First-principles data

Task: estimate the PBEsol result for Ta2NbPO10 (Cm) (on the lattice of Ta2NbVO10).
Answer: hole mass (harmonic mean over directions) 1.817 m_e

Q: What does LDA give for pyrite-type SiN₂ (+1.2% uniaxial strain along [001]) (remark: doubtful)?
A: The hole mass (harmonic mean over directions) is 0.711 m_e.

Task: estimate the LDA result for Ga2STe2 (Imm2) (+1.5% biaxial strain in the (100) plane, other dimensions held).
Answer: hole mass (harmonic mean over directions) 0.395 m_e

Q: What does HSE06 give for CuInSi₂O₆ (No. 146) (+1% biaxial strain in the (0001) plane) (remark: doubtful)?
A: The hole mass (harmonic mean over directions) is 3.674 m_e.